Simulation summary

r2SCAN+rVV10 gives the etch step (*Si)(*SiF)SiF2 + HF(g) → (*Si)SiF3 + *SiHF (HF breaking the Si-Si chain bond; once the site has reacted with 1 F2) on Si(110) surface with each topmost Si atom bonded to one F atom (cell area 1.25 nm²) a Si-F distance at the transition state (a bond that the reaction forms) of 1.84 Å, a Si-H distance at the transition state (a bond that the reaction forms) of 1.84 Å, a F-H distance at the transition state (a bond that the reaction breaks) of 1.16 Å, a Si-Si distance at the transition state (a bond that the reaction breaks) of 2.65 Å and a lower bound on the transition state's imaginary frequency of 986 cm-1. r2SCAN+rVV10 predicts that the etch step (*O)3SiH + HF(g) → (*O)3SiF + H2(g) (HF replacing H) on α-cristobalite SiO2(101) with 4.9 Si-H per nm² (1.63 nm² cell) has a Si-F distance at the transition state (a bond that the reaction forms) of 1.98 Å, a H-H distance at the transition state (a bond that the reaction forms) of 0.96 Å, a F-H distance at the transition state (a bond that the reaction breaks) of 1.20 Å, a Si-H distance at the transition state (a bond that the reaction breaks) of 1.67 Å and a lower bound on the transition state's imaginary frequency of 875 cm-1.